Calculated properties

PBEsol on HSE06 geometries gives substitutional C on the Si site paired with the O vacancy in low quartz (SiO₂) (charge -1, spin 1/2, about C1 symmetry, nucleus: Si with 3 O at 1.61 to 1.65 Å and 1 C at 1.87 Å, 1.87 Å from the atom with the most spin) (remark: the isotropic part lacks core polarization) an isotropic ²⁹Si hyperfine coupling a of 48.1 MHz and an axial ²⁹Si hyperfine coupling b (A∥ = a + 2b) of -5.93 MHz.
r2SCAN on HSE06 geometries gives substitutional F on the C site in 4H-SiC (4H polytype, charge +2, spin 1/2, on the quasi-cubic site of C, about Cs symmetry, nucleus: Si with 4 C at 1.88 to 1.92 Å, 2.9 Å from the atom with the most spin, mean of 2 alike) (remark: this charge is never the stable one; the isotropic part lacks core polarization) an isotropic ²⁹Si hyperfine coupling a of -17.5 MHz and an axial ²⁹Si hyperfine coupling b (A∥ = a + 2b) of -0.80 MHz.
DD-PBE0 on HSE06 geometries gives a Hf interstitial in Si (charge +2, spin 1, about C3v symmetry, nucleus: Si with 4 Si at 2.33 to 2.52 Å and 1 Hf at 2.52 Å, 2.52 Å from the atom with the most spin, mean of 3 alike) (remark: the ground state is unsure; the isotropic part lacks core polarization) an isotropic ²⁹Si hyperfine coupling a of -14.9 MHz and an axial ²⁹Si hyperfine coupling b (A∥ = a + 2b) of -0.95 MHz.
DD-PBE0 on HSE06 geometries gives substitutional C on the Si site paired with a H interstitial in beta-Si₃N₄ (P6₃/m) (charge 0, spin 1/2, about Cs symmetry, nucleus: Si with 4 N at 1.72 to 1.77 Å, 2.72 Å from the atom with the most spin, mean of 2 alike) (remark: this charge is never the stable one; the isotropic part lacks core polarization) an isotropic ²⁹Si hyperfine coupling a of -27.2 MHz and an axial ²⁹Si hyperfine coupling b (A∥ = a + 2b) of -1.86 MHz.